{"formula": "Fe5TiO8", "sg": "R-3m", "xc": "DFT (r2SCAN)", "maximum local spin moment [μ_B]": 3.850}
{"formula": "AlBi2ScO6", "sg": "R3", "xc": "DFT-PBE", "remark": "doubtful", "hole conductivity effective mass (directional harmonic mean) [m_e]": 1.076}